Simulation summary

Formula, Space group, Method, Remark, AFS (sum of spin-up and spin-down) [Å⁻²], Fermi velocity averaged over the Fermi surface [×10⁵ m/s], Density of states at the Fermi level [states/(eV atom)]
alpha-LiBi, -, HSE, not checked against measurements, 29.9, 16.5, 0.287
L12 Pt3Ag, Pm-3m, GGA-PBEsol, not checked against measurements, 45.3, 5.99, 0.883
ScCo₂Si₂, I4/mmm, r2SCAN + spin-orbit coupling, not checked against measurements, 21.1, 5.03, 0.409
half-Heusler MgPtSb, -, r2SCAN + spin-orbit coupling, not checked against measurements, 24.4, 8.83, 0.377
Cu₂TiAl, Fm3̄m, r²SCAN, not checked against measurements, 26.6, 5.52, 0.401
Ta2Be, I4/mcm, RPBE, not checked against measurements, 25.8, 4.12, 0.652
Nb2AlC MAX phase, P63/mmc, HSE, not checked against measurements, 22.8, 6.96, 0.345
LuPdAl, P6̄2m, r2SCAN + spin-orbit coupling, not checked against measurements; the lattice has imaginary phonons at 295 K in one or more functionals, 24.5, 5.62, 0.569